- LaMgPtAl in Cmc2_1, orthorhombic: r²SCAN bulk modulus K 76 GPa
- La5YBi6 in C2/m, monoclinic: r²SCAN+rVV10 bulk modulus K 54 GPa